(0001) face of ruthenium with 25% of its hcp hollows filled by oxygen in a 2×2 superstructure, surface Ru atom (bonded to H, O and 9 Ru; 1.1 Å below the adsorbate-free surface's top heavy atom) beside the adsorbed product of the step RuCp2 → C10H9Ru* + H* (RuCp2 dissociates at a C-H bond of a ring), adsorbed at an areal density of 0.99/nm²
functional: RPBE ΔSCF on r2SCAN+rVV10 geometries
remark: its lab check passed, but had no case like this; the product may have lower forms
ruthenium 3d5/2 electron binding energy below the Fermi level after calibration against a single experimental peak: 279.97 eV
ΔE_B(Ru 3d5/2) relative to the substrate line: -0.02 eV

RuAl(110) (clean surface), surface Ru atom (bonded to 6 Al and 4 Ru, and to Zn of the adsorbate; 0.1 Å above the adsorbate-free surface's top heavy atom; one of 2 alike) beside intact adsorbed ZnMe2, adsorbed at an areal density of 1.00/nm²
functional: r2SCAN ΔSCF on r2SCAN+rVV10 geometries
remark: its lab check passed, but had no case like this; its calibration, in a metal, may not carry over; at best metastable, as a reacted form is lower
ruthenium 3d5/2 electron binding energy below the Fermi level after calibration against a single experimental peak: 278.79 eV